First-principles data

Sr₂InSn in P2₁/m
functional: r2SCAN
real part of the dielectric constant at a wavelength of 633 nm: 6.4
absorptive part ε2 of the complex permittivity for 633 nm light: 18

K₃Nd(C₂O₄)₃·3H₂O in P1̄
functional: r2SCAN+rVV10
remark: 4f levels left out
slope of Eg versus pressure: -28.8 meV/GPa
theoretical hydrostatic deformation potential of the gap (dE_g/dlnV): 0.84 eV
theoretical hydrostatic deformation potential of the lowest direct gap (dE/d ln V): 1.30 eV
bulk modulus B: 29.1 GPa

VP₄O₁₂ in C2/c
functional: r2SCAN+U
n-type DOS effective mass: 29 m_e
Nc at room temperature: 4e+21 cm⁻³
energy difference from the first conduction band to the next with the same spin: 0.00 eV
hole eff. mass: 21 m_e
effective hole mass for density of states calculations: 16 m_e
effective valence band density of states (300 K): 1.6e+21 cm⁻³

Ca₂MgFeO₆ in C2/m
functional: r2SCAN+U
volume: 11 Å^3/atom

Bi₁₀Mo₃O₂₄ in C2
functional: r2SCAN
energy offset between the first and second valence bands: 0.01 eV

Ti4O5 in I4/m
functional: r2SCAN+U
electron band mass: 1.10 m_e

CaPt₂Zn₄ in P4₂/mnm
functional: r2SCAN
number of 5d electrons per platinum atom in filled states: 9.5
centre of gravity of the occupied Pt 5d states with respect to the Fermi energy: -3.27 eV
number of 3d electrons per zinc atom in filled states: 10
centre of gravity of the occupied Zn 3d states with respect to the Fermi energy: -7.44 eV

KCrSnO4 in Pm, 119Sn Mössbauer spectrum
functional: r2SCAN
isomer shift at Sn nuclei (CaSnO₃ or SnO₂ standard): 0.34 mm/s
quadrupolar splitting for Sn: -0.78 mm/s
Vzz at the Sn nucleus: 9.23 ×10²¹ V/m²
η of the EFG at Sn: 0.30

RbMgMnCl₅ in C2/c
functional: HSE06
theoretical smallest valence-to-conduction band separation at the same k-point: 5.72 eV

La₂RhIr₃ in R3̄m
functional: r2SCAN
DOS at the Fermi level: 0.36 per eV per atom

Nb₁₂ZnSn₃ in Pmmm
functional: r2SCAN
number of 5p electrons per tin atom in filled states: 2.8
centre of gravity of the occupied Sn 5p states with respect to the Fermi energy: -3.25 eV

C14H10N2OS in Pc
functional: r2SCAN+rVV10
number of 2p electrons per nitrogen atom in filled states: 3.5
band center ε_2p − E_VBM of occupied N states: -4.07 eV
number of 3p electrons per sulfur atom in filled states: 3.9
band center ε_3p − E_VBM of occupied S states: -3.47 eV

Co₃Rh₂Ga₈ in Cmmm
functional: r2SCAN
width of the hyperbolic region: 0.00 eV
average interband contribution to Im(ε) in the 800–2500 nm range: 36

KTmMgBr6 in P-31c
functional: r2SCAN+rVV10
remark: 4f levels left out
energy above the ground-state hull: 15 meV/atom
ρ: 4.00 g cm⁻³

CrHf₃S₆ in R3̄
functional: r2SCAN
maximum spin moment within an atomic sphere: 3.53 μ_B

SrBiCuS₃ in Pnma
functional: HSE06
theoretical smallest valence-to-conduction band separation at the same k-point: 1.95 eV
bandgap calculated with spin–orbit coupling (SOC): 1.39 eV
theoretical direct band gap with SOC: 1.39 eV